DFT results

| Formula | Space group | Theory | Remark | Result |
|---|---|---|---|---|
| orthorhombic Ba$_{3}$MgIn | Cmcm | r²SCAN | - | Drude plasma energy ħΩ_p 2.34 eV; Fermi-surface rms average of v$_{F}$ 3.86 ×10⁵ m/s; electrical resistivity times electron MFP 37.2 ×10⁻¹⁶ Ω m²; ω$_{p}$,min 1.16 eV; maximum plasma energy ħω_p 2.78 eV; best-axis ρλ 26.0 ×10⁻¹⁶ Ω m² |
| cubic Ra$_{2}$PmRuO$_{6}$ | Fm$\bar{3}$m | r2SCAN shifted to the HSE06 gap | 4f levels left out | refractive index extrapolated to infinite wavelength 2.27; optical dielectric constant 5.14; optical constant n at 589 nm 2.41; direct absorption onset at α = 1 μm⁻¹ 2.88 eV; calculated offset of the absorption onset above the band gap 0.61 eV; direct absorption onset at α = 10 μm⁻¹ 2.99 eV |
| hexagonal Cu$_{2}$Au$_{7}$ | P$\bar{6}$2m | r²SCAN | - | Cu 3d electron count per atom (filled states) 9.8; mean energy of the filled copper 3d states measured from the Fermi level -2.28 eV; Au 5d electron count per atom (filled states) 9.8; mean energy of the filled gold 5d states measured from the Fermi level -4.42 eV |
| La2SnO5 | Pbam | r²SCAN | - | effective hole mass parallel to a 1.3 m0; hole mass parallel to the c-axis 3.2 m0; m*$_{h}$,b 4.6 m0 |
| Ca2Ag4ZnAl3 | P-4m2 | r²SCAN | - | V$_{zz}$(Ca) 0.84 ×10²¹ V/m²; asymmetry parameter of the electric field gradient at Ca 0.27; Ca NQCC (absolute value) 0.833 MHz; frequency of the uppermost Ca NQR line 0.177 MHz; V$_{zz}$(Zn) 1.59 ×10²¹ V/m²; asymmetry parameter of the electric field gradient at Zn 0.00 |
| tetragonal CoRhSn$_{4}$ | I4/mcm | r²SCAN | - | average volume of cobalt atoms by Bader partitioning 14.4 Å3; average volume of rhodium atoms by Bader partitioning 18.7 Å3; average volume of tin atoms by Bader partitioning 21.4 Å3 |
| hexagonal ZrCo$_{2}$Ga$_{3}$ | P6/mmm | r²SCAN | - | Ga 4p electron count per atom (filled states) 2.4; mean energy of the filled gallium 4p states measured from the Fermi level -4.19 eV |
| hexagonal K$_{2}$NbH$_{6}$ | P$\bar{6}$2m | HSE06 | - | calculated minimum direct energy gap 1.19 eV |